Simulation summary

[Rh(NH₃)₅(H₂O)]3+ in water (octahedral, S = 0) was studied in B3LYP-D4/C-PCM with no outer waters, where its shortest Rh–N bond length to ammonia ligands equals 2.041 Å, its longest bond from Rh to an ammonia ligand equals 2.086 Å and its bond length R(Rh–OH₂) equals 2.119 Å.